CS2 (space group P63/mmc) was studied in r²SCAN+rVV10, where its density of states within about 0.2 eV of the Fermi level equals 0.543 states/eV per atom and its energy relative to the Cmce structure equals 1520 meV/atom.
CrRh3 (space group Pm-3m) (+3.6% uniaxial deformation along [111]) was studied in LDA, where its density of states within about 0.2 eV of the Fermi level equals 1.045 states/eV per atom, its mean Fermi velocity equals 4.493 10⁵ m/s, its spin polarisation near the Fermi level equals 36.16 % and its largest spin moment on one atom equals 1.923 μB.
Within r2SCAN, GeSeU (space group I4/mmm) (+1.5% uniaxial deformation along [001]) is found to have a density of states within about 0.2 eV of the Fermi level of 1.365 states/eV per atom, a spin polarisation near the Fermi level of 86.25 % and a largest spin moment on one atom of 2.089 μB. In experiments on unstrained GeSeU (UGeTe type, I4/mmm), the ordered moment is 0.3 μB (for U).
Ge2LaPt2Ti (space group P-3m1) was studied in LAK, where its density of states within about 0.2 eV of the Fermi level equals 0.597 states/eV per atom.
GeInP (space group P63mc) was studied in HSE06, where its density of states within about 0.2 eV of the Fermi level equals 0.333 states/eV per atom.
Au3SiTe4 (space group I-42m) was studied in TM, where its density of states within about 0.2 eV of the Fermi level equals 0.485 states/eV per atom.
Within revTPSS, Sr3PtIn3Sn2 (space group P-62m) (-0.5% uniaxial strain along [0001]) is found to have a density of states within about 0.2 eV of the Fermi level of 0.381 states/eV per atom.
Within PBEsol, BaIrO6Pb (space group P312) is found to have a density of states within about 0.2 eV of the Fermi level of 0.652 states/eV per atom, a spin polarisation near the Fermi level of 32.90 % and a largest spin moment on one atom of 0.469 μB.
Within HSE06, Mg2Pd3Pt (space group Cmmm) (+1.5% (001) biaxial strain) is found to have a density of states within about 0.2 eV of the Fermi level of 0.272 states/eV per atom, an energy relative to the unstrained cell of 1.204 meV/atom and a mean in-plane stress, positive in tension of 0.925 GPa.
Within r2SCAN, Fe3GaN (space group Cmcm) (+1.5% (001) biaxial strain) is found to have a density of states within about 0.2 eV of the Fermi level of 0.719 states/eV per atom, a spin polarisation near the Fermi level of -34.58 %, a largest spin moment on one atom of 2.406 μB, an energy relative to the unstrained cell of 3.092 meV/atom and a mean in-plane stress, positive in tension of 2.882 GPa.
Ca2MgNi4Al3 (space group P-4m2) was studied in PBEsol, where its density of states within about 0.2 eV of the Fermi level equals 0.533 states/eV per atom.
NiBiNO (space group P4/nmm) (at 6 GPa) was studied in HSEsol, where its density of states within about 0.2 eV of the Fermi level equals 0.117 states/eV per atom.
Ag8Au (space group I4/mmm) (+1% (001) biaxial strain) was studied in PBEsol, where its density of states within about 0.2 eV of the Fermi level equals 0.260 states/eV per atom, its energy relative to the unstrained cell equals 0.908 meV/atom and its mean in-plane stress, positive in tension equals 0.906 GPa.
Cr2Te2ClI (space group Pmm2) (on the lattice of Cr2Se2ClI) was studied in TM, where its density of states within about 0.2 eV of the Fermi level equals 0.167 states/eV per atom, its spin polarisation near the Fermi level equals 77.62 % and its largest spin moment on one atom equals 3.046 μB.
Ba2In (space group P-62m) was studied in HSE12 (remark: doubtful), where its density of states within about 0.2 eV of the Fermi level equals 0.827 states/eV per atom.
Within HSE06, SrLi2Cu (space group Cmcm) (remark: doubtful) is found to have a density of states within about 0.2 eV of the Fermi level of 0.462 states/eV per atom.
Within WC+SOC, Al2In3P5 (space group P4/mmm) is found to have a density of states within about 0.2 eV of the Fermi level of 0.338 states/eV per atom.
Within r2SCAN, La2Pt3RhSn4 (space group P-4m2) (at 2 GPa) is found to have a density of states within about 0.2 eV of the Fermi level of 0.566 states/eV per atom.
Within HSE12, Al4CaIrSi2 (space group P4/mmm) (shear strain of +2.4% between the [100] and [001] directions) is found to have a density of states within about 0.2 eV of the Fermi level of 0.127 states/eV per atom.
CrRh4 (space group I4/m) was studied in EV93, where its density of states within about 0.2 eV of the Fermi level equals 1.052 states/eV per atom, its spin polarisation near the Fermi level equals 23.31 % and its largest spin moment on one atom equals 2.349 μB.
Within r2SCAN, In4SSe (space group Amm2) (+1.5% (001) biaxial strain) is found to have a density of states within about 0.2 eV of the Fermi level of 0.209 states/eV per atom, an energy relative to the unstrained cell of 2.242 meV/atom and a mean in-plane stress, positive in tension of 0.901 GPa.
CuDy2Ga (space group P4/mmm) (-2.25% axial strain along [001] at fixed cross-section) was studied in HISS (remark: not the ground state), where its density of states within about 0.2 eV of the Fermi level equals 0.473 states/eV per atom, its spin polarisation near the Fermi level equals 9.12 % and its largest spin moment on one atom equals 5.078 μB.
Si3U (space group Pm-3m) (under biaxial strain of +1.5% in the (001) plane, other dimensions fixed) was studied in HSE06, where its density of states within about 0.2 eV of the Fermi level equals 0.539 states/eV per atom, its mean Fermi velocity equals 4.822 10⁵ m/s, its energy relative to the unstrained cell equals 6.723 meV/atom and its mean in-plane stress, positive in tension equals 4.503 GPa.
Al3Rh5 (space group Cmmm) (+0.5% (001) biaxial strain) was studied in r2SCAN, where its density of states within about 0.2 eV of the Fermi level equals 0.535 states/eV per atom, its energy relative to the unstrained cell equals 0.693 meV/atom and its mean in-plane stress, positive in tension equals 1.753 GPa.
Within vdW-DF, CuLi2NiO4 (space group P2/m) is found to have a density of states within about 0.2 eV of the Fermi level of 0.449 states/eV per atom, a spin polarisation near the Fermi level of 2.52 % and a largest spin moment on one atom of 0.780 μB.
orthorhombic CuO2Sr (-2.4% uniaxial deformation along [001]) was studied in PBEsol, where its density of states within about 0.2 eV of the Fermi level equals 0.173 states/eV per atom, its energy relative to the unstrained cell equals 5.265 meV/atom and its uniaxial stress, positive in tension equals -4.856 GPa.
Pt7Rh2 (space group P-31m) was studied in r2SCAN, where its density of states within about 0.2 eV of the Fermi level equals 1.766 states/eV per atom.
CaRhFeAsP (space group Imm2) (+0.75% shear strain between [010] and [001]) was studied in LDA (remark: doubtful: it relaxed to a cell whose proportions differ from the given one's by over 8%), where its density of states within about 0.2 eV of the Fermi level equals 0.474 states/eV per atom, its energy relative to the unstrained cell equals 0.178 meV/atom and its shear stress equals 0.501 GPa.
Within optB86b-vdW, A15 PdV3 is found to have a density of states within about 0.2 eV of the Fermi level of 1.640 states/eV per atom.
Fe3Ni4W (space group I4/mmm) was studied in r2SCAN, where its density of states within about 0.2 eV of the Fermi level equals 0.601 states/eV per atom, its spin polarisation near the Fermi level equals -17.68 % and its largest spin moment on one atom equals 2.964 μB.
Hf2N (space group P42/mnm) was studied in HSE06, where its density of states within about 0.2 eV of the Fermi level equals 0.346 states/eV per atom.
WMo2Pt2 (space group I4mm) (on the lattice of WMo2Co2) was studied in v2-sregTM, where its density of states within about 0.2 eV of the Fermi level equals 0.522 states/eV per atom.